Simulation summary

Task: estimate the WC result for Ca₂Sb₂O₂Se₃ (C2/m, #12).
Answer: volume per atom 21.4 Å³/atom

Task: estimate the hybrid DFT (HSE06) result for a (10-10) slab of MgLaCu₂ (P6₃/mmc, #194) (4.0 Å film).
Answer: calculated electronic band gap 0.00 eV